First-principles data

Ba2Mg3InGe4 (space group P-4m2) / r²SCAN / bulk modulus: 48 GPa
tetragonal Ru<sub>5</sub>V<sub>4</sub>Ti (space group No. 123) / r²SCAN / bulk modulus: 243 GPa